DFT results

* UO2 (Fm-3m), neutral O interstitial, 24-atom cell: LDA+U (remark: doubtful) near-Fermi-level density of states (DOS, window half-width ≈ 0.4 eV) 0.597 states/eV per atom, spin polarization near the Fermi level 100 %
* Au6Ag2Ge (Cmmm), neutral Ag_Au center (next to 2 Ag, 7 Au and 2 Ge), 27 atoms per supercell: hybrid DFT (HSE06) (remark: doubtful: the cells may differ in a second way, such as a distortion that only some of them made, so their differences needn't come from the stated change) near-Fermi-level density of states (DOS, window half-width ≈ 0.4 eV) 0.260 states/eV per atom
* Fe5Pt4Ni7 (Pmmm), Zn_Ni center (site 1 of 5), with 14.3% zinc: hybrid DFT (HSE06) near-Fermi-level density of states (DOS, window half-width ≈ 0.4 eV) 0.250 states/eV per atom, spin polarization near the Fermi level -39.43 %, net spin magnetisation per cell 22.71 Bohr magnetons, maximum local spin moment 3.579 Bohr magnetons
* L12 FePd3 (Pm-3m), Pb substituting for Pd, 1 in 24: HISS near-Fermi-level density of states (DOS, window half-width ≈ 0.4 eV) 0.351 states/eV per atom, spin polarization near the Fermi level -30.65 %, maximum local spin moment 3.941 Bohr magnetons
* Ti2AlC MAX phase (P63/mmc): BEEF-vdW near-Fermi-level density of states (DOS, window half-width ≈ 0.4 eV) 0.396 states/eV per atom
* Zr4AsN2S (P-6m2), neutral N_i center, 32 atoms per supercell: DFT-PBEsol near-Fermi-level density of states (DOS, window half-width ≈ 0.4 eV) 0.379 states/eV per atom
* Ba2CuO3 (Immm), Ce_Ba center, sublattice concentration 1/10: hybrid DFT (HSE06) near-Fermi-level density of states (DOS, window half-width ≈ 0.4 eV) 0.120 states/eV per atom
* Y2Ge (P31m): r²SCAN+SOC near-Fermi-level density of states (DOS, window half-width ≈ 0.4 eV) 1.088 states/eV per atom
* Ga6PSb5 (Pm): DFT (LDA) near-Fermi-level density of states (DOS, window half-width ≈ 0.4 eV) 0.058 states/eV per atom
* rock-salt InP (Fm-3m), Ge substituting for P, 1 in 16: DFT-PBEsol near-Fermi-level density of states (DOS, window half-width ≈ 0.4 eV) 0.488 states/eV per atom
* La3Sc2Ge3 (P63/mcm), neutral N_i center, 32 atoms per supercell: r²SCAN+SOC near-Fermi-level density of states (DOS, window half-width ≈ 0.4 eV) 0.858 states/eV per atom
* Heusler NbCo2Al (Fm-3m), Ge_Al center, sublattice concentration 1/8: DFT (r2SCAN) near-Fermi-level density of states (DOS, window half-width ≈ 0.4 eV) 0.199 states/eV per atom, spin polarization near the Fermi level 93.62 %, net spin magnetisation per cell 17 Bohr magnetons, maximum local spin moment 1.241 Bohr magnetons
* fluorite-type purple gold, Mg_Al center, sublattice concentration 1/32: SG4 (remark: doubtful) near-Fermi-level density of states (DOS, window half-width ≈ 0.4 eV) 0.340 states/eV per atom
* SnGe2 (Cm), As_Ge center (site 6 of 8), sublattice concentration 1/24: DFT (r2SCAN) near-Fermi-level density of states (DOS, window half-width ≈ 0.4 eV) 0.158 states/eV per atom
* 2H-NbS2 (P63/mmc), Ni substituting for Nb, 1 in 8: optB88-vdW (remark: doubtful: the cells may differ in a second way, such as a distortion that only some of them made, so their differences needn't come from the stated change) near-Fermi-level density of states (DOS, window half-width ≈ 0.4 eV) 0.555 states/eV per atom
* Ti3Bi (C2/c), Zr_Ti center (10-fold site), sublattice concentration 1/24: HISS near-Fermi-level density of states (DOS, window half-width ≈ 0.4 eV) 0.630 states/eV per atom
* Cr2Rh (Fd-3m), Au substituting for Rh, 1 in 8: rev-vdW-DF2 near-Fermi-level density of states (DOS, window half-width ≈ 0.4 eV) 0.943 states/eV per atom
* Ca2Pd3Sb2 (C2/m), neutral v_Sb center, 28 atoms per supercell: HSE12s near-Fermi-level density of states (DOS, window half-width ≈ 0.4 eV) 0.294 states/eV per atom
* Pd5Al2 (P-1), neutral v_Pd center (13-fold site), 28 atoms per supercell: DFT (r2SCAN) near-Fermi-level density of states (DOS, window half-width ≈ 0.4 eV) 0.372 states/eV per atom
* CuAg2O (C2/m): hybrid DFT (HSE06) near-Fermi-level density of states (DOS, window half-width ≈ 0.4 eV) 0.115 states/eV per atom, excess enthalpy over a mechanical mixture of P-31m Ag3O and P-31m Cu3O 10.24 meV atom⁻¹
* SrCo3B2 (P6/mmm), neutral v_Co center, 36 atoms per supercell: DFT (r2SCAN) near-Fermi-level density of states (DOS, window half-width ≈ 0.4 eV) 0.417 states/eV per atom
* NbMo3S4Se4 (P-6m2), neutral Se vacancy (next to 3 Mo), 36-atom cell: MS-PBEl near-Fermi-level density of states (DOS, window half-width ≈ 0.4 eV) 0.275 states/eV per atom
* Fe2Ni7 (P-31m), neutral v_Fe center, 27 atoms per supercell: DFT-PBEsol near-Fermi-level density of states (DOS, window half-width ≈ 0.4 eV) 1.150 states/eV per atom, spin polarization near the Fermi level -56.50 %, maximum local spin moment 2.796 Bohr magnetons
* HfZr2Ti3Sn3 (Amm2): BLYP near-Fermi-level density of states (DOS, window half-width ≈ 0.4 eV) 0.823 states/eV per atom